{"formula": "CaEuAu2Bi2", "sg": "P3m1", "xc": "r²SCAN+rVV10", "net magnetization [μB per atom]": 1.17}
{"formula": "monoclinic PtTe2Br", "sg": "#12", "xc": "r²SCAN+rVV10", "NN Pt–Te separation [Å]": 2.68, "NN Te–Br separation [Å]": 3.31}
{"formula": "monoclinic GdSrLiSe3", "sg": "#12", "xc": "r²SCAN+rVV10", "net magnetization [μB per atom]": 0.00}
{"formula": "Sc3Ir7P4", "sg": "C2/m", "xc": "DFT (r2SCAN)", "average Sc Bader charge [e]": 1.67, "average Ir Bader charge [e]": -0.61, "average P Bader charge [e]": -0.19}